Calculated properties

HSE06 hybrid DFT run on monoclinic ZrO2, Ta atom occupying a Zr lattice site paired with a Mg atom occupying a Zr lattice site (Ta_Zr–Mg_Zr), charge 0, spin 1/2, about C1 symmetry, nucleus: Zr with 7 O at 2.06 to 2.26 Å, 2.26 Å from the atom with the most spin (remark: this charge is never the stable one; the isotropic part lacks core polarization) finished: Zr-91 spin-dipolar hyperfine constant A_dip (A∥ = A_iso + 2A_dip) = 0.45 MHz